Computed values

1. Mg6TaNbN6 in Amm2: Hartree-Fock+SOC (remark: doubtful: it includes the strain energy of another functional's geometry) energy relative to the composition-weighted average of Mg3TaN3 and Mg3NbN3 in their Cmcm forms -0.004 meV/atom